{"compound": "α-FeF3", "system": "applied [11-20]–[1-100] shear of +2.25%", "method": "PBEsol+U", "calculated energy band gap [eV]": 3.73}
{"compound": "VPtNi", "space_group": "Pmmm", "method": "GGA-PBEsol", "enthalpy of formation [eV/atom]": -0.45}
{"compound": "IrPd2Au3", "space_group": "C2/m", "system": "biaxially strained by -0.8% in the (100) plane", "method": "BLYP", "mean density of states in a window of roughly ±0.2 eV centred on EF [states/eV per atom]": 0.978, "average in-plane stress (σxx + σyy)/2 (tensile > 0) [GPa]": -1.392}
{"compound": "In6PAs5", "space_group": "Cm", "method": "GGA-PBEsol", "enthalpy of formation [eV/atom]": -0.19}